The (021) facet of SrFe2OS2 [Pmmn] (terminated by S over FeO, S and Fe) was studied in DFT-r2SCAN, where its Fe magnetic moment (topmost sites, within atomic spheres) equals 2.85 μ_B.
The (101) facet of GdPd2Ge2 [I4/mmm] (terminated by a half-occupied layer of Gd over Pd) was studied in DFT-r2SCAN, where its Gd magnetic moment (topmost sites, within atomic spheres) equals 7.11 μ_B.
The (101) facet of PuPd2Si2 [I4/mmm] (terminated by a half-occupied layer of Pu over Pd) was studied in DFT-r2SCAN, where its Pu magnetic moment (topmost sites, within atomic spheres) equals 5.19 μ_B.
Within DFT-r2SCAN, the (100) facet of Cu3(AsO4)2 [P-1] (terminated by a half-occupied layer of Cu over O, O, Cu, O and As) is found to have a Cu magnetic moment (topmost sites, within atomic spheres) of 0.62 μ_B.
Within DFT-r2SCAN, the (100) facet of La5Sn3 [I4/mcm] (terminated by La over Sn) is found to have a La magnetic moment (topmost sites, within atomic spheres) of 0.34 μ_B.
The (001) facet of Ca2Fe(PO4)2·4H2O [P-1] (terminated by O over OH) was studied in r2SCAN+U, where its Fe magnetic moment (topmost sites, within atomic spheres) equals 3.43 μ_B.
The (111) facet of ZnMn2Se4 [Fd-3m] (terminated by a half-occupied layer of Mn over Zn) was studied in DFT-r2SCAN, where its Mn magnetic moment (topmost sites, within atomic spheres) equals 4.21 μ_B.
Within DFT-r2SCAN, the (221) facet of PuOsB4 [Cmmm] (terminated by 2 B over B) is found to have a Pu magnetic moment (topmost sites, within atomic spheres) of 4.41 μ_B.
Within r2SCAN+U, the (100) facet of orthorhombic perovskite FeTiO3 (terminated by 2 O over O) is found to have a Fe magnetic moment (topmost sites, within atomic spheres) of 3.37 μ_B.
The (10-10) surface of CrNb3S6 [P6322] (ending in half a plane of Nb2S4 over CrNb2S4) was studied in DFT-r2SCAN, where its Cr magnetic moment (topmost sites, within atomic spheres) equals 2.94 μ_B.
Within DFT-r2SCAN, the (010) facet of Y2MnS4 [Cmc2_1] (terminated by S over S and Y) is found to have a Mn magnetic moment (topmost sites, within atomic spheres) of 4.10 μ_B.
Within r2SCAN+rVV10, the (010) facet of CuZn(OH)3Cl [P2_1/m] (terminated by a half-occupied layer of H over a half-occupied layer of O, a half-occupied layer of Cu, a half-occupied layer of O, a half-occupied layer of H and ZnOHCl) is found to have a Cu magnetic moment (topmost sites, within atomic spheres) of 0.62 μ_B.
The (10-1) facet of Mn2VSbO6 [P2_1/c] (terminated by a half-occupied layer of O over a half-occupied layer of O and O) was studied in r2SCAN+U, where its Mn magnetic moment (topmost sites, within atomic spheres) equals 3.88 μ_B and its V magnetic moment (topmost sites, within atomic spheres) equals 0.14 μ_B.
The (102) surface of Sr2CuMnO3S [P4/nmm] (ending in O over Mn (out of SrMnO), SrO (out of SrMnO) and Cu) was studied in DFT-r2SCAN, where its Mn magnetic moment (topmost sites, within atomic spheres) equals 3.25 μ_B.
Within r2SCAN+U, the (0001) facet of CaNi(CO3)2 [R-3] (terminated by a half-occupied layer of Ni over CO3) is found to have a Ni magnetic moment (topmost sites, within atomic spheres) of 1.65 μ_B.
The (103) facet of UOSe [P4/nmm] (terminated by Se over U) was studied in DFT-r2SCAN, where its U magnetic moment (topmost sites, within atomic spheres) equals 1.56 μ_B.